Computed values

- PtNi3Al4 [P4/mmm], (100)-plane biaxial strain: +2%: PBE lattice constant c 3.004 Å, density 7.686 g/cm³, mean distance to the nearest neighbour 2.531 Å, shortest distance from Pt to its first shell of neighbours 2.627 Å, longest distance from Pt to its first shell of neighbours 3.007 Å, strain normal to the (100) plane -2.829 %
- Nb2AlC MAX phase: PBE lattice constant a 3.114 Å, lattice constant c 13.93 Å, density 6.384 g/cm³, mean distance to the nearest neighbour 2.356 Å [lab value: a = 3.107, c = 13.888 Å (polycrystal, aluminium-poor samples), density 6.44 g/cm³ (ceramic)]
- hexagonal diamond Si, (0001)-plane biaxial strain: +1.2%: PBEsol energy relative to the unstrained cell 3.894 meV/atom, mean in-plane stress, positive in tension 2.606 GPa
- C [R-3]: HSE06@PBE calculated band gap 4.66 eV [lab value: C (diamond, Fd-3m): band gap 5.5 eV (bulk)]
- Ti2MoRu [P2/m], in the Ti2MoFe lattice: PBEsol density of states within about 0.2 eV of the Fermi level 0.962 states/eV per atom, mean Fermi velocity 3.954 10⁵ m/s
- ordered Hf0.5Zr0.5O2 [P-4m2], (001)-plane biaxial strain: +1.6%: HSE06@PBE calculated smallest direct gap 6.084 eV
- WNbS4 [P-6m2]: PBE+D3(BJ) density 6.233 g/cm³, mean distance to the nearest neighbour 2.434 Å, lattice constant a 3.224 Å, lattice constant c 11.99 Å, mean distance from the Nb site to its 6 nearest neighbours 2.448 Å
- Ga4Ge [R-3m]: r2SCAN (remark: doubtful: the gap is so narrow that the bands may be inverted) hole mass (harmonic mean over directions) 0.278 m_e